[HSE06] A-La2O3, defect pair of a Hf substitutional on La and the H interstitial, charge -1, spin 1/2, about Cs symmetry, nucleus: La with 7 O at 2.32 to 2.79 Å, 3.86 Å from the atom with the most spin, mean of 2 alike (remark: hardly checked against measurements for such a metal; a lower, rearranged state exists; the cell is far too small for this state; the orbital term is left out, and may be large; the isotropic part lacks core polarization): isotropic part of the ¹³⁹La hyperfine tensor = 21.2 MHz, anisotropic ¹³⁹La hyperfine coupling constant b (A∥ = a + 2b) = -0.39 MHz
[HSE06] ordered Hf0.5Zr0.5O2 (Pc), defect pair of a La substitutional on Hf and an O vacancy, polar orthorhombic phase, Hf and Zr in alternate (001) planes, charge +2, spin 1/2, on the O site with 2 Hf and 1 Zr at a mean 2.11 Å, about C1 symmetry, nucleus: La with 8 O at 2.28 to 3.24 Å, part of the defect, 4.7 Å from the atom with the most spin (remark: the defect's images may have set the spin's place; the isotropic part lacks core polarization): isotropic part of the ¹³⁹La hyperfine tensor = 32.4 MHz, anisotropic ¹³⁹La hyperfine coupling constant b (A∥ = a + 2b) = 17.5 MHz
[HSE06] monoclinic HfO2 (P21/c), defect pair of a La substitutional on Hf and a Lu substitutional on Hf, charge -1, spin 1/2, about C1 symmetry, nucleus: La with 7 O at 2.24 to 2.45 Å, part of the defect, 2.3 Å from the atom with the most spin (remark: this charge is never the stable one; the isotropic part lacks core polarization): isotropic part of the ¹³⁹La hyperfine tensor = 173 MHz, anisotropic ¹³⁹La hyperfine coupling constant b (A∥ = a + 2b) = 51.9 MHz
[PBEsol on HSE06 geometries] zircon (ZrSiO4), defect pair of a La substitutional on Zr and an Y substitutional on Zr, charge 0, spin 1, about C1 symmetry, nucleus: La with 8 O at 2.30 to 2.48 Å, part of the defect, 4.85 Å from the atom with the most spin (remark: the defect's images may have set the spin's place; the isotropic part lacks core polarization): isotropic part of the ¹³⁹La hyperfine tensor = 6.56 MHz, anisotropic ¹³⁹La hyperfine coupling constant b (A∥ = a + 2b) = 17.1 MHz